HfCu2In (space group Fm-3m, #225), (110) slab, 6.7 Å film
functional: r2SCAN+SOC
remark: doubtful: it includes the strain energy of another functional's geometry
surface energy: 1.60 J/m2

La3BiO (space group R-3m), Ge substituting for Bi, 1 in 7
functional: HSE12
density of states within about 0.4 eV of the Fermi level: 0.765 states/eV per atom

Mo3IrPtAl3 (space group R3), neutral Ir-on-Pt antisite, 32-atom cell
functional: HSE06 hybrid DFT
density of states within about 0.4 eV of the Fermi level: 0.591 states/eV per atom

Zn5S2SeTe2 (space group R3m), (11-20) surface, 8.1 Å film
functional: DFT-LDA
remark: doubtful: it includes the strain energy of another functional's geometry
surface energy: 0.35 J/m2